Calculated properties

| formula | symmetry | method | result |
|---|---|---|---|
| V2Mn4Al3 | P-3m1 | r²SCAN | bulk resistivity times mean free path along the axis where the product is largest 84.5 ×10⁻¹⁶ Ω m² |
| Sc4Fe2Ga5 | P2/m | r²SCAN | bulk resistivity times mean free path along the axis where the product is largest 29.7 ×10⁻¹⁶ Ω m² |
| La2Pt4B | P21/m | r²SCAN | bulk resistivity times mean free path along the axis where the product is largest 71.1 ×10⁻¹⁶ Ω m² |
| Ti6Fe5Ni | Cmmm | r²SCAN | bulk resistivity times mean free path along the axis where the product is largest 14.9 ×10⁻¹⁶ Ω m²; degree of transport spin polarisation 65 % |